crystal, symmetry, case, theory, ⟨d(Al–O)⟩ over 3 O neighbors of the defect Al [Å]
α-quartz silicon dioxide, P3221, "aluminum-on-silicon substitution paired with an aluminum-on-silicon substitution (Al_Si–Al_Si), C1 geometry, q = -1", HSE06 at r2SCAN's lattice, 1.706